compound, space group, functional, remark, result
YSc2Pt, Immm, r²SCAN, -, unscreened plasma energy of free electrons 4.24 eV; least unscreened plasma energy over polarisations 3.85 eV; lowest plasmon 12.74 eV; plasmonic quality −ε1/ε2 at 633 nm 0.25; sunlight absorbed by an opaque piece 42 %; daylight through a 10 nm film 32 %
TaSbS4, P2/m, r2SCAN+rVV10, -, elastic constant (C44) 4.7 GPa; elastic constant (C55) 7.9 GPa; elastic constant (C66) 58.8 GPa; elastic constant (C15) 1.0 GPa; elastic constant (C25) -1.6 GPa; elastic constant (C35) -0.2 GPa
Ca2PdAg3, Cm, r²SCAN, -, unscreened plasma energy of free electrons 4.65 eV; least unscreened plasma energy over polarisations 4.18 eV; lowest plasmon 7.97 eV; plasmonic quality −ε1/ε2 at 633 nm 0.75; sunlight absorbed by an opaque piece 36 %; daylight through a 10 nm film 38 %
SrCaPdZn, R3m, r2SCAN+rVV10, -, bulk modulus 29 GPa
Mg6Pt5Ag, P2/m, r²SCAN, -, mean Bader basin volume (Mg) 5.3 Å³; mean Bader basin volume (Pt) 27.2 Å³; mean Bader basin volume (Ag) 22.1 Å³
Pd3Cu5Au3, Cm, r²SCAN, -, mean Bader charge (Pd) -0.15 e; mean Bader charge (Cu) 0.30 e; mean Bader charge (Au) -0.34 e
Pd2MnSn, Fm-3m, r²SCAN, -, log moment slope with log volume 0.28; hydrostatic bulk modulus 141 GPa
V3Mo8, C2/m, r²SCAN, "metallic, and in good metals electrons carry most of the heat", bulk over shear modulus 2.37; longitudinal sound speed 6.53 km/s; transverse sound speed 3.39 km/s; mean sound speed 3.79 km/s; Debye temperature 459 K; minimum lattice thermal conductivity 1.2 W/(m K)
Ca5MgTe6, C2/m, HSE06, -, calculated band gap 2.37 eV
(H3O)2SnF6·2H2O, P21/c, r2SCAN+rVV10, -, "electrons per atom (filled shells, Sn 5s) 0.5; band centre from the valence band top (filled shells, Sn 5s) -5.59 eV; electrons per atom (filled shells, Sn 5p) 0.7; band centre from the valence band top (filled shells, Sn 5p) -3.25 eV; electrons per atom (filled shells, O 2p) 5.0; band centre from the valence band top (filled shells, O 2p) -3.23 eV"
FeSc2TiO6, P1, r2SCAN+U, -, electron mass (at 5° from a) 4.6 m_e; electron mass (at 27° from [011]) 9.0 m_e; electron mass (at 15° from [11−1]) 20 m_e
CdBeTe2, P-4m2, r2SCAN+rVV10, -, electron mass (in the ab plane) 0.45 m_e; electron mass (along c) 0.22 m_e